r2SCAN+D3(BJ) predicts that OTl2 (space group R-3m, rhombohedral) has a conduction-band effective mass of 0.18 m₀. LDA predicts that Ti2Rh (space group I4/mmm) (at 10 GPa) has an electronic density of states near the Fermi level (within about 0.2 eV) of 0.412 states/eV per atom and a mean Fermi velocity ⟨vF⟩ of 4.841 10⁵ m/s. LAK predicts that zinc-blende AlN (3 GPa) (remark: doubtful) has a mh* (harmonic average over directions) of 0.718 m₀. HSE06 gives As2Ga2ORb2 (space group C2/m, monoclinic) a formation energy of -0.92 eV/atom. PBEsol gives GeLi2MnSe4 (space group I-42m, tetragonal) (remark: doubtful) a mh* (harmonic average over directions) of 0.427 m₀. HSE06 predicts that BaCuSb (space group P63/mmc, hexagonal) (+1% biaxial strain parallel to (10-10)) (remark: doubtful: the gap is so narrow that the bands may be crossed or inverted) has a computed direct gap Eg,dir of 0.552 eV. r2SCAN+D3(BJ) gives AsITe (space group Cm, monoclinic) (Pm configuration, 50% heteroatomic pairs) a volume per atom of 31.9 A^3/atom. r2SCAN gives C6H16O14 (space group P-1, triclinic) a conduction-band effective mass of 0.68 m₀. HSE06 gives Hf4TiMo (space group Amm2) (at 8 GPa) a volume per atom of 19.4 A^3/atom. PBEsol gives Ba2MoNbO6 (space group Fm-3m, cubic) (5 GPa) (remark: not the ground state) an electronic density of states near the Fermi level (within about 0.2 eV) of 0.357 states/eV per atom, a spin polarization near EF of 12.07 % and a maximum local spin moment of 0.149 μB. optPBE-vdW gives BaF6InV (space group P312, trigonal) a maximum local spin moment of 1.829 μB. HSE12 gives CGaV2 MAX phase (ε_biax = +2% in the (0001) plane, all other strains zero) a computed electronic band gap of 0.00 eV. SevenNet-0 (machine-learned potential) gives AuCl6CuK2 (space group I4/mmm, tetragonal) (remark: without LO-TO splitting) a top zone-centre optical mode of 332 cm^-1. HSE06 predicts that Lu2S2Te (space group P-3m1) has a computed electronic band gap of 2.24 eV. PET-OMat-S+D3(BJ) (machine-learned potential) gives ordered Ga0.5Al0.5As (space group P-4m2, tetragonal) ([100]–[001] shear strain: +1.8%) a strain energy Es of 1.226 meV atom⁻¹ and a stress in shear of 0.949 GPa. r2SCAN gives ordered Hf2In0.5Ga0.5 (space group C2/m, monoclinic) (constrained to the Ti4InGa lattice) an electronic density of states near the Fermi level (within about 0.2 eV) of 0.461 states/eV per atom.